Simulation summary

With r²SCAN, we obtain for Ta5Nb4Pd2 (C2/m, monoclinic) an electrons per atom (filled shells, Ta 5d) of 4.0, a band centre from the Fermi level (filled shells, Ta 5d) of -2.09 eV, an electrons per atom (filled shells, Nb 4d) of 4.3, a band centre from the Fermi level (filled shells, Nb 4d) of -1.92 eV, an electrons per atom (filled shells, Pd 4d) of 9.1 and a band centre from the Fermi level (filled shells, Pd 4d) of -4.08 eV. Calculations on ScHf6Zr (Amm2, orthorhombic) with r²SCAN yield a reflectance (450 nm) of 55 %, a reflectance (550 nm) of 58 %, a reflectance (633 nm) of 52 % and a reflectance (650 nm) of 52 %. Calculations on Sr3ScRhO6 (R-3c, rhombohedral) with r²SCAN yield a distance to the next valence band of 0.09 eV. Calculations on TaO (tantalum(II) oxide) (Pm-3m, cubic) with r²SCAN yield a bulk modulus of 284 GPa. With r²SCAN, we obtain for Y6GaS4 (Cmcm, orthorhombic) a volume of 23.0 Å³ per atom. With r2SCAN shifted to the HSE06 gap, we obtain for Li4Br3F (Pmn21, orthorhombic) a refractive index at long wavelengths of 1.66, an electronic permittivity of 2.74, a refractive index at 589 nm of 1.68, a birefringence at long wavelengths of 0.012, a birefringence at 589 nm of 0.013 and a Abbe number of 41. With r²SCAN, we obtain for MgRh3(SO4)6 (R3) a mean Bader basin volume (Mg) of 4.6 Å³, a mean Bader basin volume (Rh) of 11.6 Å³, a mean Bader basin volume (S) of 3.5 Å³ and a mean Bader basin volume (O) of 14.5 Å³. Calculations on Fe3Co3Si2 (R3m, rhombohedral) with r²SCAN yield a states at the Fermi level of 0.18 per eV per atom. With r²SCAN, we obtain for Ba3Rh4Cu2 (C2/m) an elastic constant (C44) of 29.5 GPa, an elastic constant (C55) of 16.6 GPa, an elastic constant (C66) of 15.0 GPa, an elastic constant (C15) of -10.7 GPa, an elastic constant (C25) of 8.8 GPa and an elastic constant (C35) of 13.3 GPa. With r2SCAN shifted to the HSE06 gap, we obtain for Li2DyIO6 (R-3, rhombohedral) (remark: 4f levels left out) an onset of direct absorption at 1 per μm of 5.19 eV, a calculated onset above band gap of 0.29 eV, an onset of direct absorption at 10 per μm of 5.82 eV, a direct absorption at 589 nm of 0.00 per μm and an efficiency of an ideal solar cell 0.5 μm thick by direct absorption of 0.0 %. Calculations on CuVP2S6 (P1, triclinic) with r2SCAN+rVV10 yield a quadrupole coupling size (V) of 9.39 MHz and a highest NQR line (V) of 1.94 MHz. When K4Cu4OCl10 (C2/c) is measured, the density is 2.78 g/cm³ (ponomarevite, measured specific gravity). Calculations on ponomarevite (K4Cu4OCl10) with r2SCAN+U yield an energy above hull of 0.0 meV/atom and a density of 2.74 g/cm³.